When the reaction FC6H4NH2 → C6H5FN* + H* (by N-H scission, opening one of the surface's Si-O bonds) on amorphous SiO2 with 4.1 OH per nm² (1.45 nm² cell, gas at 10 Pa) is calculated with transition-state theory on HSE06-D3(BJ)//r2SCAN+rVV10 (remark: r2SCAN+rVV10 missed its lab check on sticking probabilities; one patch of a glass that a learned potential made; the slab has a lower form; with estimated vibrations), the log10 of the first-order rate constant for reaction of the adsorbed species, in s⁻¹, at 250 °C is -5.6. We ran transition-state theory on rev-vdW-DF2//r2SCAN+rVV10 on the reaction benzaldehyde → benzaldehyde* (bound by its C and its O) on amorphous Al2O3 with 7.2 OH per 100 Å² of surface (1.11 nm² cell, gas at 10 Pa) (remark: this method missed its lab check on sticking probabilities; one patch of a glass that a learned potential made; the slab has a lower form; with estimated vibrations) and found that its log10 of the first-order rate constant for reaction of the adsorbed species, in s⁻¹, at 250 °C is 1.1. We ran transition-state theory on rev-vdW-DF2//r2SCAN+rVV10 on the reaction N-H* + Hf(NMe2)4 → N-Hf(NMe2)3* + HNMe2 (Hf(NMe2)4 = tetrakis(dimethylamido)hafnium) at a full inhibitor layer of (dimethylamino)trimethylsilane (bound by SiMe3(NMe2) + H* → SiC3H9* + C2H7N; 2.0 per nm²) on β-Si3N4(0001) with 6.0 OH/nm² and 6.0 NH/nm² (1.50 nm² cell, gas at 10 Pa) (remark: not checked against measurements; from a constrained structure, not a true saddle; the slab has a lower form; with estimated vibrations) and found that its log10 of the first-order rate constant for reaction of the adsorbed species, in s⁻¹, at 250 °C is -45.9.